Q: What does r2SCAN give for Hf3InB (hafnium indium boride) in Pm-3m, #221?
A: The bulk modulus is 132 GPa.

Q: What does r2SCAN give for CaIrZn4 intermetallic in Pmma, #51?
A: The volume is 18.1 Å³/atom.

Task: estimate the r2SCAN result for Ca2Ni2Al3 in C2/m.
Answer: width of hyperbolic range 0.00 eV and mean interband ε2 from 800 to 2500 nm 31

Task: estimate the r2SCAN result for Pd5SnBi intermetallic in P4/mmm, #123.
Answer: volume 18.0 Å³/atom

Q: What does r2SCAN give for Y4PS3 in Cmmm, #65?
A: The interband ε2 (3 eV) is 2.0 and the interband ε2 (5 eV) is 4.9.

Task: estimate the r2SCAN result for ordered W0.5Mo0.5 in P21/m, #11.
Answer: colour CIELAB (L*) 80, colour CIELAB (a*) 0.00, colour CIELAB (b*) 1 and colour CIELAB (C*) 1

Task: estimate the r2SCAN+U result for CuMgPtO4 in Imma.
Answer: formation energy -1.39 eV/atom

Task: estimate the r2SCAN result for Hf2Zr7Rh2 intermetallic in C2/m, #12.
Answer: magnetisation 0.003 T and spin polarisation at Fermi level 1 %

Q: What does r2SCAN+rVV10 give for Ba6AuP3 (barium gold phosphide) in P21/m, #11?
A: The hole mass (along c) is 0.67 m_e, the hole mass (along b) is 2.1 m_e and the hole mass (normal to the bc plane) is 3.0 m_e.

Q: What does r2SCAN+rVV10 give for Rb5LiSb2 in P63/mmc?
A: The nearest neighbours (Li–Sb) is 2.61 Å, the nearest neighbours (Rb–Li) is 3.63 Å and the nearest neighbours (Rb–Sb) is 3.64 Å.

Q: What does r2SCAN+rVV10 give for Rb3InBr6 (rubidium indium bromide) in P21/c, #14?
A: The nearest neighbours (In–Br) is 2.68 Å and the nearest neighbours (Rb–Br) is 3.28 Å.

Task: estimate the r2SCAN result for ZnGaSn2 intermetallic in R3m, #160.
Answer: states at the Fermi level 0.30 per eV per atom